DFT results

Calculations on Mg2Zn3S2Te3 (R3m) (-1% uniaxial strain along [1-100]) with DFT (r2SCAN) yield a volume per atom of 26.3 A^3/atom.